Interstitial copper (Cu_i) diffusion in garnet Y3Al5O12 (doubly positive, unpaired electrons: 1) was studied in RPA+ on r2SCAN's orbitals (remark: this method missed its lab check), where its [1 -1 -1] migration barrier equals 0.52 eV.
Interstitial argon (Ar_i) diffusion in aluminium arsenide (AlAs) (net charge 0) was studied in HSE, where its 3D migration energy barrier Em equals 1.17 eV.
Within RPA+ on HSE06's orbitals, gallium-vacancy-assisted migration of gallium-site silicon in gallium monophosphide (GaP) (doubly negative) (remark: this method missed its lab check) is found to have an energy barrier for migration in three dimensions of 2.59 eV.
Within RPA+ on HSE06's orbitals, As migration by the interstitial mechanism in SiC (3C, charge +1, unpaired electrons: 2) (remark: If the spin changes on the way, to 0 unpaired electrons, the barrier in r2SCAN could be as low as 3.18 eV; If the spin changes on the way, to 0 unpaired electrons, the barrier in HSE06 could be as low as 3.10 eV; The program warned of lost_moment; this method missed its lab check) is found to have an energy barrier for migration in three dimensions of 3.15 eV.
Interstitial germanium (Ge_i) diffusion in aluminium nitride (AlN) (net charge 0) was studied in r²SCAN, where its migration barrier in the (0 0 1) plane equals 1.10 eV and its three-dimensional diffusion barrier (upper limit) equals 1.53 eV.
Within HSE, tellurium-vacancy-assisted migration of tellurium-site arsenic in cadmium(II) telluride (CdTe) (singly positive) is found to have a 3D migration energy barrier Em of 1.66 eV and a highest transition-state energy among solute hops of 1.66 eV.
Interstitial lithium (Li_i) diffusion in polar orthorhombic hafnium(IV) oxide (singly positive) was studied in RPA+ on HSE06's orbitals (remark: this method missed its lab check), where its [0 0 1] migration barrier equals 1.16 eV.
Interstitial silicon (Si_i) diffusion in zinc monoselenide (ZnSe) (net charge 0) was studied in RPA+ on HSE06's orbitals (remark: this method missed its lab check), where its energy barrier for migration in three dimensions equals 0.66 eV.